Within r2SCAN+rVV10, the ligand transfer F* + Zn(C2H5)2 → C2H5* + ZnF(C2H5), which hands C2H5 to a top Hf atom (originally bonded to 6 F) on HfF4 in amorphous form (A = 1.39 nm² per surface cell) (remark: one site of one small amorphous model) is found to have a r(C-Hf) at the TS, bond formed of 2.28 Å, a r(Zn-F) at the TS, bond formed of 1.94 Å, an interatomic Zn-C distance in the activated complex (bond cleaved by the reaction) of 2.50 Å, an interatomic F-Hf distance in the activated complex (bond cleaved by the reaction) of 2.05 Å and a lower bound on the imaginary-mode wavenumber of the transition state of 67 cm^-1.